Calculated properties

A15 IrV3, +1.5% shear, axes [001] and [110] by PBEsol (remark: doubtful: the differences between the cells may be largely numerical noise or rounding; without LO-TO splitting) -> highest optical phonon frequency at Γ 334 cm^-1
Al4S4SeTe (Cm, #8), -4.5% biaxial strain parallel to (100) by rVV10 -> strain energy E_s 43.01 meV/atom, average in-plane stress (σ_xx + σ_yy)/2 (tensile > 0) -6.755 GPa
CaSnSeTe (Pmm2) by PBEsol (remark: without LO-TO splitting) -> highest optical phonon frequency at Γ 195 cm^-1
InO4Rb2Tl (P2/m, #10), -1% biaxial strain parallel to (010) by PBEsol -> calculated minimum direct band gap 1.506 eV
BaPb2MgO (P4/mmm) by PBEsol -> volume per atom 26.4 Å³/atom
Al2Ga3InP6 (C222, #21) by PET-OMAD-S+D3(BJ) (machine-learned potential) -> Debye temperature from elastic wave velocities 393.7 K
Sn2S3Te (Pm) by HSE06+D3(BJ) -> calculated minimum direct band gap 0.668 eV
Cu2GaMg (Fm-3m, #225) by r²SCAN -> volume per atom 13.7 Å³/atom